DFT results

- rhombohedral Ir3MnY2 (space group R-3m): r2SCAN minimum manganese–iridium bond distance d_min 2.59 Å, minimum yttrium–iridium bond distance d_min 3.00 Å
- C8H13CdCl2N5O4 (space group P-1): r2SCAN+rVV10 minimum hydrogen–chlorine bond distance d_min 2.56 Å
- tetragonal Cu2PbBaF8 (space group I422): r2SCAN+U minimum copper–fluorine bond distance d_min 1.89 Å, minimum lead–fluorine bond distance d_min 2.55 Å, minimum barium–fluorine bond distance d_min 2.65 Å
- triclinic Ga3Ba3N5 (space group P-1): r2SCAN minimum gallium–nitrogen bond distance d_min 1.94 Å, minimum barium–nitrogen bond distance d_min 2.65 Å
- Rb2NiCl7 (space group C2/c): r2SCAN+U+rVV10 first-neighbor distance r(Cl–Cl) 2.06 Å, minimum nickel–chlorine bond distance d_min 2.20 Å, minimum rubidium–chlorine bond distance d_min 3.27 Å
- Ce3Pd3Bi4 (space group I-43d): r2SCAN+rVV10 minimum palladium–bismuth bond distance d_min 2.81 Å, minimum cerium–palladium bond distance d_min 3.07 Å
- rhombohedral PaTlS3 (space group R-3): r2SCAN+rVV10 minimum protactinium–sulfur bond distance d_min 2.63 Å, minimum thallium–sulfur bond distance d_min 3.08 Å
- monoclinic C6H6N4O4 (space group Cc): r2SCAN+rVV10 minimum hydrogen–nitrogen bond distance d_min 1.01 Å, minimum carbon–hydrogen bond distance d_min 1.08 Å, minimum oxygen–nitrogen bond distance d_min 1.24 Å, minimum carbon–nitrogen bond distance d_min 1.33 Å
- trigonal Pb2LiRb3F9 (space group P-3m1): r2SCAN minimum lithium–fluorine bond distance d_min 2.10 Å, minimum lead–fluorine bond distance d_min 2.26 Å, minimum rubidium–fluorine bond distance d_min 3.03 Å
- rhombohedral Co9ZrY2 (space group R-3m): r2SCAN first-neighbor distance r(Co–Co) 2.36 Å, minimum zirconium–cobalt bond distance d_min 2.84 Å, minimum yttrium–cobalt bond distance d_min 2.88 Å
- tetragonal Ga2AuPt9 (space group P4/mmm): r2SCAN minimum platinum–gallium bond distance d_min 2.70 Å, first-neighbor distance r(Pt–Pt) 2.74 Å, minimum platinum–gold bond distance d_min 2.78 Å
- tetragonal Ga4Cr2Hf (space group I4/mmm): r2SCAN first-neighbor distance r(Ga–Ga) 2.54 Å, first-neighbor distance r(Cr–Cr) 2.59 Å, minimum hafnium–gallium bond distance d_min 2.79 Å
- cubic BiInMg (space group F-43m): r2SCAN+rVV10 minimum magnesium–bismuth bond distance d_min 3.04 Å, minimum magnesium–indium bond distance d_min 3.04 Å
- trigonal Ca2BaTe3 (space group P-3m1): r2SCAN+rVV10 minimum calcium–tellurium bond distance d_min 3.21 Å, minimum barium–tellurium bond distance d_min 3.44 Å
- BaPdAl (space group Pbcm): r2SCAN minimum palladium–aluminum bond distance d_min 2.60 Å, minimum barium–palladium bond distance d_min 3.20 Å
- orthorhombic AuYEuTe3 (space group Cmcm): r2SCAN+rVV10 minimum gold–tellurium bond distance d_min 2.74 Å, minimum yttrium–tellurium bond distance d_min 3.09 Å, minimum europium–tellurium bond distance d_min 3.32 Å